Calculated properties

| crystal | space group | case | theory | result |
|---|---|---|---|---|
| La$_2$AlSi$_2$ | Immm, #71 | - | PET-MAD-S 1.6 (machine-learned potential) | formation enthalpy -0.73 eV per atom |
| Ag2Sc2S3Se | C2 | -2% biaxial strain in the (001) plane | HSE06 | computed E$_g$^dir 3.062 eV |